| Compound | Case | Method | Remark | Result |
|---|---|---|---|---|
| gas-phase reaction SiCl3(CH2CH2CH3) + Si(OOH)(OSiH3)3 → Si(OSiH3)3(OOSiCl2(CH2CH2CH3)) + HCl | second reactant: a molecular model of a hydroperoxide; surface modeled: silica | PBE0-D3(BJ)//ωB97X-D3(BJ) | not checked against measurements | enthalpy change from reactants to products at 298 K -8.4 kJ/mol |
| the gas-phase reaction Ru(C2H5)Cp(CO)2 + SiH3OH → Ru(OSiH3)Cp(CO)2 + C2H6 | second reactant: a molecular model of a lone silanol, in its smallest model; surface modeled: silica | r2SCAN-D4//ωB97X-D3(BJ) | not checked against measurements | enthalpy change from reactants to products at 298 K -6.6 kJ/mol |
| gas-phase reaction InH2(iBu) → InH + isobutane | - | PBE0-D3(BJ) | not checked against measurements | reaction enthalpy change, ΔH<sub>rxn</sub> (298 K) -21.9 kJ/mol; reaction entropy at 298 K and 1 bar 125 J/(mol K) |
| the gas-phase ligand exchange HfCl4 + SiH2Cl2 → HfHCl3 + SiHCl3 | - | PW6B95-D3(BJ)//ωB97X-D3(BJ) | not checked against measurements | enthalpy change from reactants to products at 298 K 106.2 kJ/mol |
| gas-phase reaction SiH3(NSi2H6) + HF → SiH2F(NSi2H6) + H2 | NSi2H6: disilylamido | PBE0-D3(BJ) | - | reaction enthalpy change, ΔH<sub>rxn</sub> (298 K) -126.9 kJ/mol; reaction entropy at 298 K and 1 bar -14 J/(mol K) |
| gas-phase reaction between CuCl and SiF<sub>2</sub> yielding the insertion product Cu(SiClF<sub>2</sub>) | - | PBE0-D3(BJ)//ωB97X-D3(BJ) | the same calculation in ωB97M-V missed its lab check on transition metals' reaction enthalpies | enthalpy change from reactants to products at 298 K -190.6 kJ/mol |
| gas-phase reaction MoO3 → MoO2 + O | - | PBE0-D3(BJ) | not checked against measurements | molar enthalpy of reaction at 298 K 557.2 kJ/mol; reaction entropy at 298 K and 1 bar 153 J/(mol K) |
| gas-phase reaction WF6 + cyclo[OSiH2OSiH2] → W(OSiH2OSiH2F)F5 | second reactant: a molecular model of a siloxane ring of two Si; surface modeled: silica | r2SCAN-D4//ωB97X-D3(BJ) | not checked against measurements | enthalpy change from reactants to products at 298 K -173.7 kJ/mol |
| metathesis reaction RhCl3 + Zn(C2H5)2 → Rh(C2H5)Cl2 + Zn(C2H5)Cl in the gas phase | - | r2SCAN-D4//ωB97X-D3(BJ) | not checked against measurements; a ground state's spin is unsure | enthalpy change from reactants to products at 298 K -185.1 kJ/mol |
| gas-phase reaction Al(CH3)3 → Al(CH2)(CH3) + CH4 | - | r2SCAN-D4//PBE0-D3(BJ) | not checked against measurements | molar enthalpy of reaction at 298 K 259.0 kJ/mol |
| gas-phase reaction AlH3(N(CH3)3) → AlH2(N(CH3)3) + H | - | ωB97M-V//PBE0-D3(BJ) | not checked against measurements | molar enthalpy of reaction at 298 K 381.0 kJ/mol |
| the gas-phase reaction SiH2(CH3)2 → SiH(CH3)2 + H | - | PBE0-D3(BJ) | not checked against measurements | molar enthalpy of reaction at 298 K 371.0 kJ/mol; reaction entropy at 298 K and 1 bar 125 J/(mol K) |
| gas-phase reaction Ga(CH<sub>3</sub>)<sub>3</sub> + H<sub>2</sub>O<sub>2</sub> → Ga(CH<sub>3</sub>)<sub>2</sub>(OOH) + CH<sub>4</sub> | - | r2SCAN-D4//ωB97X-D3(BJ) | - | enthalpy change from reactants to products at 298 K -103.5 kJ/mol |
| gas-phase reaction Ge(NMe2)4 + H2S → Ge(NMe2)3(SH) + HNMe2 | - | ωB97M(2)//PBE0-D3(BJ) | not checked against measurements | reaction enthalpy change, ΔH<sub>rxn</sub> (298 K) -30.9 kJ/mol |
| gas-phase reaction ZnCl(NHEt) → ZnHCl + HN=CHMe | - | ωB97M-V//PBE0-D3(BJ) | not checked against measurements | reaction enthalpy change, ΔH<sub>rxn</sub> (298 K) 85.8 kJ/mol; ΔG (298 K, 1 bar) 44 kJ/mol; ΔG (500 K, 1 bar) 14 kJ/mol; ΔG (700 K, 1 bar) -16 kJ/mol |
| gas-phase reaction Ti(N(CH3)2)4 → Ti(CH3NCH2)(N(CH3)2)2 + HN(CH3)2 | - | ωB97M(2)//PBE0-D3(BJ) | not checked against measurements | molar enthalpy of reaction at 298 K 208.7 kJ/mol |
| gas-phase reaction Si(CH3)3(OH) → Si(CH3)2(O) + CH4 | - | CCSD(T)//PBE0-D3(BJ) | not checked against measurements | molar enthalpy of reaction at 298 K 162.5 kJ/mol |
| gas-phase reaction W(NEt2)6 → W(NHEt)(NEt2)5 + C2H4 | - | PBE0-D3(BJ) | not checked against measurements | reaction enthalpy change, ΔH<sub>rxn</sub> (298 K) 55.4 kJ/mol; reaction entropy at 298 K and 1 bar 190 J/(mol K) |
| gas-phase reaction CH2CHCHCO → CH2CHCH + CO | - | rev-vdW-DF2//PBE0-D3(BJ) | not checked against measurements; a species has a lower, rearranged form | molar enthalpy of reaction at 298 K 303.7 kJ/mol |
| gas-phase reaction B(OMe)3 + NH3 → B(NH2)(OMe)2 + MeOH | - | PBE0-D3(BJ) | not checked against measurements | reaction enthalpy change, ΔH<sub>rxn</sub> (298 K) 31.6 kJ/mol; reaction entropy at 298 K and 1 bar 23 J/(mol K) |
| gas-phase reaction MoCp(allyl)(CO)2 + NH3 → MoCp(NH2)(CO)2 + propene | - | CCSD(T)//PBE0-D3(BJ) | not checked against measurements | reaction enthalpy change, ΔH<sub>rxn</sub> (298 K) 71.4 kJ/mol |
| the gas-phase reaction AlH2(iPr-amd) → AlH2(CH3) + CH3CH(CH3)NCNCH(CH3)CH3 | iPr-amd: N,N'-diisopropylacetamidinate | CCSD(T)//PBE0-D3(BJ) | not checked against measurements | molar enthalpy of reaction at 298 K 272.9 kJ/mol |
| the gas-phase reaction Zr(NiPr2)(OMe)3 → Zr(NHiPr)(OMe)3 + propene | - | PBE0-D3(BJ) | not checked against measurements | reaction enthalpy change, ΔH<sub>rxn</sub> (298 K) 78.6 kJ/mol; reaction entropy at 298 K and 1 bar 185 J/(mol K) |
| metathesis reaction WF6 + AlCl3 → WClF5 + AlCl2F in the gas phase | - | CCSD(T)//ωB97X-D3(BJ) | not checked against measurements | enthalpy change from reactants to products at 298 K 10.7 kJ/mol |
| the gas-phase reaction Mo(iPrCp)2H2 + NH3 → Mo(iPrCp)2H(NH2) + H2 | - | r2SCAN-D4//PBE0-D3(BJ) | not checked against measurements | reaction enthalpy change, ΔH<sub>rxn</sub> (298 K) 57.7 kJ/mol |
| the gas-phase reaction AlCpI2 → AlCp + I2 | - | ωB97M-V//PBE0-D3(BJ) | not checked against measurements | molar enthalpy of reaction at 298 K 295.7 kJ/mol |
| the gas-phase reaction MoHCl3(NCMe)2 → MoCl2(NCMe)2 + HCl | NCMe: acetonitrile | ωB97M-V//PBE0-D3(BJ) | not checked against measurements | reaction enthalpy change, ΔH<sub>rxn</sub> (298 K) 81.3 kJ/mol; ΔG (298 K, 1 bar) 33 kJ/mol; ΔG (500 K, 1 bar) -1 kJ/mol; ΔG (700 K, 1 bar) -33 kJ/mol |
| gas-phase reaction WO2I → WO2 + I | - | r2SCAN-D4//PBE0-D3(BJ) | not checked against measurements | molar enthalpy of reaction at 298 K 339.8 kJ/mol |
| the gas-phase reaction Al(CH2CHCH2)(CH3)2 → Al(CH2CHCH)(CH3) + CH4 | - | PBE0-D3(BJ) | not checked against measurements | molar enthalpy of reaction at 298 K 95.2 kJ/mol; reaction entropy at 298 K and 1 bar 129 J/(mol K) |
| gas-phase reaction SiH3OCH(CH2N(CH3)2)(CH3) → CH3N(CH3)CH2C(CH3)O + SiH4 | - | optB88-vdW//PBE0-D3(BJ) | not checked against measurements | molar enthalpy of reaction at 298 K 134.5 kJ/mol |
| the gas-phase abstraction WOCl4 + SiH3 → WOCl3 + SiH3Cl | - | r2SCAN-D4//ωB97X-D3(BJ) | the same calculation in ωB97M-V missed its lab check on transition metals' reaction enthalpies; strong spin-orbit coupling is left out | enthalpy change from reactants to products at 298 K -137.0 kJ/mol |
| gas-phase reaction SiH3N(C(CH3)(NCH3))(CH3) → HMe-amd + SiH2 | HMe-amd: N,N'-dimethylacetamidine | r2SCAN-D4//PBE0-D3(BJ) | not checked against measurements | molar enthalpy of reaction at 298 K 290.1 kJ/mol |